DFT results

LuNi2Ga2 (I4/mmm) by PBEsol → electronic DOS in a window of about ±0.2 eV centered on the Fermi energy 0.742 states/eV per atom
barium monosilicide (BaSi) (Cmcm) by PBE → electronic DOS in a window of about ±0.2 eV centered on the Fermi energy 0.312 states/eV per atom, unscreened plasma energy averaged over polarisation directions 1.992 eV, directionally averaged resistivity–mean free path product 53.05 10⁻¹⁶ Ω m²
Hf₂Ge (I4/mcm), biaxially strained by +1.2% in the (001) plane by BLYP (remark: doubtful: the k-mesh, or the interpolation on it, may be too coarse) → electronic DOS in a window of about ±0.2 eV centered on the Fermi energy 0.395 states/eV per atom
CsCl-type TiRu by r²SCAN → electronic DOS in a window of about ±0.2 eV centered on the Fermi energy 0.225 states/eV per atom, mean Fermi speed 7.495 10⁵ m/s, unscreened plasma energy averaged over polarisation directions 4.696 eV, directionally averaged resistivity–mean free path product 16.66 10⁻¹⁶ Ω m²
B2 MgLa, uniaxial strain ∥ [001]: -1% by LDA → electronic DOS in a window of about ±0.2 eV centered on the Fermi energy 0.943 states/eV per atom, mean Fermi speed 3.988 10⁵ m/s, strain-induced change in total energy 0.193 meV atom⁻¹, uniaxial normal stress (compression negative) -0.234 GPa
Au₅Sn (R32), uniaxial strain ∥ [0001]: +2.4% by PW91 → electronic DOS in a window of about ±0.2 eV centered on the Fermi energy 0.235 states/eV per atom
B2 ruthenium aluminide (Pm-3m), biaxially strained by -1% in the (001) plane by PBE → electronic DOS in a window of about ±0.2 eV centered on the Fermi energy 0.791 states/eV per atom, mean Fermi speed 5.539 10⁵ m/s, unscreened plasma energy averaged over polarisation directions 7.749 eV, ħω_p,ab 7.742 eV, free-carrier plasma energy in the c direction 7.762 eV, directionally averaged resistivity–mean free path product 5.609 10⁻¹⁶ Ω m²
C15 CaIr2 (Fd-3m) by LDA → electronic DOS in a window of about ±0.2 eV centered on the Fermi energy 0.916 states/eV per atom
SrZn₅ (P6/mmm) by r²SCAN → electronic DOS in a window of about ±0.2 eV centered on the Fermi energy 0.352 states/eV per atom, unscreened plasma energy averaged over polarisation directions 6.014 eV, ħω_p,ab 5.644 eV, free-carrier plasma energy in the c direction 6.693 eV, directionally averaged resistivity–mean free path product 12.50 10⁻¹⁶ Ω m², ρλ figure of merit for basal-plane transport 13.36 10⁻¹⁶ Ω m²
D03 Cu₃Al, under 20 GPa by PBE → electronic DOS in a window of about ±0.2 eV centered on the Fermi energy 0.256 states/eV per atom, mean Fermi speed 11.94 10⁵ m/s
Ti₂Cd (I4/mmm), biaxially strained by +1.6% in the (001) plane by PBEsol → electronic DOS in a window of about ±0.2 eV centered on the Fermi energy 0.693 states/eV per atom, mean Fermi speed 2.644 10⁵ m/s, unscreened plasma energy averaged over polarisation directions 3.185 eV, ħω_p,ab 3.171 eV, free-carrier plasma energy in the c direction 3.214 eV, directionally averaged resistivity–mean free path product 16.57 10⁻¹⁶ Ω m²
NbRh (P6₃/mmc) by r²SCAN → electronic DOS in a window of about ±0.2 eV centered on the Fermi energy 0.752 states/eV per atom, mean Fermi speed 4.475 10⁵ m/s, unscreened plasma energy averaged over polarisation directions 5.514 eV, ħω_p,ab 5.448 eV, free-carrier plasma energy in the c direction 5.645 eV, directionally averaged resistivity–mean free path product 8.816 10⁻¹⁶ Ω m²
fcc silver, biaxially strained by -0.75% in the (001) plane by PBEsol+SOC (remark: doubtful) → electronic DOS in a window of about ±0.2 eV centered on the Fermi energy 0.270 states/eV per atom
Ti₃CdC (Pm-3m) by LDA → electronic DOS in a window of about ±0.2 eV centered on the Fermi energy 0.706 states/eV per atom, G_H 113.2 GPa, Young's modulus E in the Hill approximation 278.3 GPa, elastic stiffness c11 362.2 GPa, elastic stiffness c12 75.59 GPa, elastic stiffness c44 96.66 GPa
ZrHf2C3 (Immm) by PBEsol → electronic DOS in a window of about ±0.2 eV centered on the Fermi energy 0.146 states/eV per atom, G_H 183.8 GPa, Young's modulus E in the Hill approximation 442.4 GPa, VRH Poisson's ratio 0.203, longitudinal sound velocity v_l (polycrystalline) 6.755 km s⁻¹, shear sound speed (polycrystalline) 4.122 km s⁻¹
B2 YZn (Pm-3m), biaxially strained by -1% in the (001) plane by PBEsol → electronic DOS in a window of about ±0.2 eV centered on the Fermi energy 1.137 states/eV per atom, mean Fermi speed 2.870 10⁵ m/s, unscreened plasma energy averaged over polarisation directions 4.095 eV, ħω_p,ab 3.944 eV, free-carrier plasma energy in the c direction 4.383 eV, directionally averaged resistivity–mean free path product 10.69 10⁻¹⁶ Ω m²
Ti₂Li (I4/mmm) by LDA → electronic DOS in a window of about ±0.2 eV centered on the Fermi energy 0.813 states/eV per atom, mean Fermi speed 2.835 10⁵ m/s
Hf3MoN4 (P-6m2), on the lattice of Nb3MoN4 by PBEsol → electronic DOS in a window of about ±0.2 eV centered on the Fermi energy 0.496 states/eV per atom
TaZr₂TiN₄ (P4/mmm) by PBE → electronic DOS in a window of about ±0.2 eV centered on the Fermi energy 0.400 states/eV per atom
dinickel boride (Ni₂B) (I4/mcm) by LDA → electronic DOS in a window of about ±0.2 eV centered on the Fermi energy 0.579 states/eV per atom
hexagonal nickel antimonide by PBE → electronic DOS in a window of about ±0.2 eV centered on the Fermi energy 0.549 states/eV per atom, mean Fermi speed 5.899 10⁵ m/s
Ti₂CuAl (P4/mmm) by PBE → electronic DOS in a window of about ±0.2 eV centered on the Fermi energy 0.924 states/eV per atom
anti-CdI2-type tantalum hemicarbide, uniaxial strain ∥ [0001]: +3% by r²SCAN → electronic DOS in a window of about ±0.2 eV centered on the Fermi energy 0.222 states/eV per atom, strain-induced change in total energy 17.08 meV atom⁻¹, uniaxial normal stress (compression negative) 12.91 GPa
Ni2TlS2 (I4/mmm) by PBEsol → electronic DOS in a window of about ±0.2 eV centered on the Fermi energy 0.881 states/eV per atom, G_H 20.25 GPa, Young's modulus E in the Hill approximation 54.35 GPa, elastic stiffness c11 96.93 GPa, elastic stiffness c12 49.76 GPa, elastic stiffness c13 42.91 GPa